Simulation summary

NiSc2S (Cmcm) / r²SCAN+rVV10 / E_form -1.29 eV/atom
Co2FeSe4 (C2/m) / r2SCAN meta-GGA / E_form -0.30 eV/atom
BeTl2Cl4 (Pnma) / r²SCAN+rVV10 / E_form -1.48 eV/atom
chalcopyrite SnMgAs2 / r²SCAN+rVV10 / E_form -0.40 eV/atom
Co5Fe4 (I4/mmm) / r2SCAN meta-GGA / E_form -0.14 eV/atom
Pd2LaSb2 (P4/nmm) / r2SCAN meta-GGA / E_form -0.95 eV/atom
Co2MnY2 (Immm) / r2SCAN meta-GGA / E_form -0.08 eV/atom
Pt2SnBi3 (R-3) / r²SCAN+rVV10 / E_form -0.28 eV/atom